Calculated properties

Calculations on C in a void of the film (site 1, with 1 Ti and 2 Ge as neighbours) at a contact of amorphous Ti0.50(Si,Ge)0.50 on Si0.5Ge0.5, sample 22 with PET-MAD (a learned potential, unrelaxed) yield a dopant segregation energy referenced to the bulk of 1.14 eV.
Calculations on a Σ3(112) iridium grain boundary with phosphorus segregated to interstitial site 3 with PET-MAD (a learned potential) yield a GB segregation energy E_seg per defect of -0.988 eV, an interfacial energy of the grain boundary of -0.0284 J/m^2 and a grain boundary expansion of 0.827 Å.
With HSE06 (CP2K, on relaxed structures, mesh: 4), we obtain for the Si⁰–Si²⁺–O pathway for silicon migration (entry 46, Si–Si distance of 2.34 Å and Si–O–Si angle of 150°) in model B of the interface between (001) silicon and SiO2 at +7.0% strain a ΔEf referenced to the same atom in the Si crystal of 3.18 eV and an E_final − E_initial for the jump of 0.073 eV.
With PET-MAD (a learned potential), we obtain for the Ge jump along Si¹⁺→O→Si⁴⁺ at the SiO2/Si(110) interface (structure A, crossing no. 28, θ(Si–O–Si) = 150°) a ΔEf referenced to the same atom in the Si crystal of 2.24 eV and an E_final − E_initial for the jump of 1.08 eV.
Calculations on a Σ11(113) grain boundary in Cu with S for its roomy atom, in a 3-fold cell with PET-MAD (a learned potential) yield a GB segregation energy E_seg per defect of -0.188 eV, an interfacial energy of the grain boundary of 0.248 J/m^2 and a grain boundary expansion of 0.584 Å.
Calculations on P for Ge in the film (site 6, with 6 Ti and 2 Si as neighbours) at a contact of amorphous Ti0.33(Si,Ge)0.67 on Si0.5Ge0.5, sample 4 with PET-MAD (a learned potential, unrelaxed) yield a dopant segregation energy referenced to the bulk of -0.889 eV.
With the mean of r2SCAN and BEEF-vdW, we obtain for an O adlayer on a monolayer Fe film on the Ni(111) substrate (remark: may be unconverged) a Φ(1/4 ML) − Φ(clean) of 0.54 eV.
With PET-MAD (a learned potential), we obtain for a Σ9(114) grain boundary in Mo with C in hole 1 and C in hole 2 and S for its tight atom a GB segregation energy E_seg per defect of -1.79 eV and a grain boundary expansion of 1.19 Å.
Calculations on S hopping along Si²⁺-O-Si⁴⁺ at a Si(001)/SiO2 interface, model A (across 15: Si-O-Si 142°) with HSE06 (CP2K, on relaxed structures) yield a ΔEf referenced to the same atom in the Si crystal of 1.08 eV and a migration energy barrier of 0.853 eV.
With kinetic Monte Carlo on BEEF-vdW (Quantum ESPRESSO), we obtain for oxygen on Ag(111), after 1000 L of O2 at 250 K an O coverage of 0.00 ML.
Calculations on O/Ru(0001) after exposure to 1 L of O2 at 200 K with the mean of r2SCAN and BEEF-vdW yield an adsorption energy of the last O atoms added of -2.26 eV and an adsorption energy averaged over all adsorbed O atoms of -2.62 eV.
With the mean of r2SCAN and BEEF-vdW, we obtain for the O/Hf(0001) system at an applied strain of -4% an adsorption energy of oxygen at a coverage of 1/4 ML of -6.07 eV, a differential Ead of O (θ from 1/4 to 1/2 ML) of -5.78 eV, a differential O adsorption energy from 1/2 to 1 ML of -5.01 eV, a Φ(1/4 ML) − Φ(clean) of -0.26 eV, a perpendicular O vibrational frequency at 1/4 ML of 453 cm-1 and a ΔE for exchanging the top two layers in the presence of oxygen of 0.00 eV atom⁻¹.
With PET-MAD (a learned potential), we obtain for the P diffusion hop via O-Ge-O, with Ge on the Si⁴⁺ site, in SiO2/Si(001) interface model A (around site 20, ∠Si-O-Si = 144° and 132°) an E_final − E_initial for the jump of -0.642 eV and a migration energy barrier of 1.40 eV.
Calculations on As for Si in plane 1 (site 1, with 1 Ti, 1 Ge and 3 Si as neighbours) at a contact of amorphous Ti0.50(Si,Ge)0.50 on Si0.5Ge0.5, sample 1 with PET-MAD (a learned potential, unrelaxed) yield a dopant segregation energy referenced to the bulk of -0.145 eV.
With kinetic Monte Carlo on the mean of r2SCAN and BEEF-vdW, we obtain for oxygen adsorbed on a single atomic layer of palladium on ruthenium (0001) after a dose of 30 langmuir of O2 at 400 kelvin an O coverage of 0.00 ML.
With PET-MAD (a learned potential, unrelaxed), we obtain for the Al impurity with 2 titanium and 6 silicon neighbours in a cavity of the amorphous Ti0.50Si0.50 overlayer contacting the Si substrate (site 1 of wide sample 3) a dopant segregation energy referenced to the bulk of 0.807 eV.
Calculations on oxygen on Nb(110) at +0.8% strain with PET-MAD (a learned potential) yield an adsorption energy of oxygen at a coverage of 1/4 ML of -5.85 eV, a differential Ead of O (θ from 1/4 to 1/2 ML) of -5.70 eV, a differential O adsorption energy from 1/2 to 1 ML of -5.19 eV and a perpendicular O vibrational frequency at 1/4 ML of 480 cm-1.
With a tunnelling model on r2SCAN (VASP, relaxed), we obtain for the boron dopant replacing silicon at site 1 of atomic plane 3 (coordinated by 4 Si) at the interface between silicon and amorphous Ti0.50Si0.50, sample 25 a common logarithm of the specific contact resistance ρc in Ω·cm² of -9.16.
With LDA (VASP, on a learned potential's structure), we obtain for the C-decorated Σ3(112) boundary in W (interstitial position 1, 2× supercell) a GB segregation energy E_seg per defect of -1.73 eV.
Calculations on S for Si in plane 1 (site 1, with 4 Si as neighbours) at a contact of amorphous Ti0.33Si0.67 on Si, sample 2 with r2SCAN (VASP, relaxed) yield a dopant segregation energy referenced to the bulk of -1.66 eV, an electron barrier height shift of -0.393 eV and a V_doped − V_undoped of 5.59 Å^3.
Calculations on oxygen on a monolayer of Ni on Co on Ru(0001) at -2.5% strain with BEEF-vdW (Quantum ESPRESSO) yield an adsorption energy of oxygen at a coverage of 1/4 ML of -2.16 eV, a differential Ead of O (θ from 1/4 to 1/2 ML) of -1.51 eV, a differential O adsorption energy from 1/2 to 1 ML of -0.192 eV and a perpendicular O vibrational frequency at 1/4 ML of 388 cm-1.
Calculations on the Σ7(123) GB of Cu co-doped with S (interstitial position 1) and C (interstitial position 2) with PET-MAD (a learned potential) yield a GB segregation energy E_seg per defect of -0.658 eV, an interfacial energy of the grain boundary of 0.0414 J/m^2 and a grain boundary expansion of 1.08 Å.
With r2SCAN (VASP, relaxed), we obtain for the P_Si defect at film site 13 of Si/a-Ti0.50Si0.50 interface sample 8 (coordination environment: 6 Ti, 1 Si) a dopant segregation energy referenced to the bulk of -1.37 eV, an electron barrier height shift of -0.0131 eV and a V_doped − V_undoped of -0.567 Å^3.
With r2SCAN (VASP, relaxed), we obtain for As for Si in plane 4 (site 6, with 4 Si as neighbours) at a contact of amorphous Ti0.50Si0.50 on Si, wide sample 6 a dopant segregation energy referenced to the bulk of -0.415 eV, an electron barrier height shift of -0.384 eV and a V_doped − V_undoped of 1.18 Å^3.
With r2SCAN (our DFT code, on VASP's structure), we obtain for selenium replacing silicon at site 2 (surrounded by 2 Ti and 3 Si) in atomic plane 2 of sample 14 of an amorphous Ti0.50Si0.50 contact on silicon a dopant segregation energy referenced to the bulk of -2.00 eV and an electron barrier height shift of 0.236 eV.
Calculations on a Σ3(112) grain boundary in Mo, second form, with B in hole 1 with PET-MAD (a learned potential) yield a GB segregation energy E_seg per defect of -1.39 eV, an interfacial energy of the grain boundary of -1.24 J/m^2 and a grain boundary expansion of 0.500 Å.
Calculations on a Σ13(510) grain boundary in Cu with O at interstitial sites 1 and 2 with PET-MAD (a learned potential) yield a GB segregation energy E_seg per defect of -1.20 eV, an interfacial energy of the grain boundary of -0.247 J/m^2 and a grain boundary expansion of 0.647 Å.
Calculations on an O adlayer on a monolayer Ag film on the Al(111) substrate with PET-MAD (a learned potential) yield an adsorption energy of oxygen at a coverage of 1/4 ML of -1.30 eV, a differential Ead of O (θ from 1/4 to 1/2 ML) of -0.0514 eV, a differential O adsorption energy from 1/2 to 1 ML of 1.34 eV and a perpendicular O vibrational frequency at 1/4 ML of 418 cm-1.
Calculations on the boron dopant occupying germanium site 3, surrounded by 4 Ti and 3 Si, in the film of an a-Ti0.50(Si,Ge)0.50-on-Si0.5Ge0.5 contact (wide sample 3) with r2SCAN (VASP, unrelaxed) yield a dopant segregation energy referenced to the bulk of -0.945 eV and an electron barrier height shift of 0.0319 eV.
With the mean of r2SCAN and BEEF-vdW, we obtain for oxygen on Al(111), after 10 L of O2 at 450 K (remark: a bulk oxide is more stable) an adsorption energy of the last O atoms added of -4.86 eV and an adsorption energy averaged over all adsorbed O atoms of -4.83 eV.
Calculations on the Ga_Si defect at film site 5 of Si/a-Ti0.50Si0.50 interface sample 6 (coordination environment: 6 Ti, 2 Si) with r2SCAN (our DFT code, on VASP's structure) yield a dopant segregation energy referenced to the bulk of -0.411 eV and an electron barrier height shift of 0.0145 eV.
With PET-MAD (a learned potential), we obtain for a (31-40) grain boundary in Ru, second form, with S in hole 1 a GB segregation energy E_seg per defect of -1.58 eV, an interfacial energy of the grain boundary of 1.11 J/m^2 and a grain boundary expansion of 0.522 Å.